DFT results

[rev-vdW-DF2] single Pd-for-Ir substitution 3.5 Å under the terminating Si plane of IrSi(011), crystal axes b, a, c in order of increasing length: height of Pd above the clean surface's top atoms = -3.43 Å, displacement of Pd from the lattice site = 0.12 Å, distance from Pd to the nearest Si = 2.43 Å, distance from Pd to the nearest Ir = 2.80 Å, Bader charge of Pd = -0.56 e, largest displacement of a host atom = 0.17 Å